IrPdSi2 (space group Pmc21, #26), 193Ir Mössbauer spectroscopy by r2SCAN meta-GGA → isomer shift (IS) at the Ir site relative to Ir metal -0.16 mm/s
AlIrNiO6 (space group P-31c, #163), 193Ir Mössbauer spectroscopy by r2SCAN meta-GGA → isomer shift (IS) at the Ir site relative to Ir metal 1.20 mm/s
IrO4Pd (space group I41md, #109), 193Ir Mössbauer spectroscopy by r2SCAN meta-GGA → isomer shift (IS) at the Ir site relative to Ir metal -0.51 mm/s
IrRhSnZr (space group F-43m, #216), 193Ir Mössbauer spectroscopy by r2SCAN meta-GGA → isomer shift (IS) at the Ir site relative to Ir metal 0.15 mm/s
AlCaIr2Ta (space group I-4m2, #119), 193Ir Mössbauer spectroscopy by r2SCAN meta-GGA → isomer shift (IS) at the Ir site relative to Ir metal 2.31 mm/s
Ga2IrRu (space group P4/mmm, #123), 193Ir Mössbauer spectroscopy by r2SCAN meta-GGA → isomer shift (IS) at the Ir site relative to Ir metal -1.02 mm/s
Ir2NiRh (space group C2/m, #12), 193Ir Mössbauer spectroscopy by r2SCAN meta-GGA → isomer shift (IS) at the Ir site relative to Ir metal 0.61 mm/s
IrSnTi6 (space group Pm-3, #200), 193Ir Mössbauer spectroscopy by r2SCAN meta-GGA → isomer shift (IS) at the Ir site relative to Ir metal 1.71 mm/s